Calculated properties

Calculations on an interstitial Na atom in Ti5Si3 [P6_3/mcm] with RPBE on r²SCAN geometries (remark: not checked against measurements) yield a dissolution energy of Na, referenced to bulk Na of 3.71 eV. With PBEsol on r²SCAN geometries, we obtain for Sc-site Si in Al3Sc [Pm-3m] (remark: not checked against measurements) a defect formation energy of dissolved Si, chemical potentials fixed by bulk Si and bulk Sc of 3.15 eV. With r²SCAN on r²SCAN+rVV10 geometries, we obtain for one HCl molecule in amorphous SiO2 with one OH group to six Si (modelled as Si36O75H6) (at one cell's lowest site, centred 3.1 Å from the nearest atom of the undisturbed glass, closest contact H to O 1.87 Å) (remark: not checked against measurements; the glass is a bond-switching model) an energy of solution from the gas phase (negative if energetically favourable) of -0.19 eV. With PBEsol on r²SCAN geometries, we obtain for a single interstitial Rh atom in a-Ru72B28 (inserted into the largest voids, then relaxed, average over sites) (remark: not checked against measurements; a learned potential made the glass) an E_sol (ref. bulk Rh) of 0.78 eV.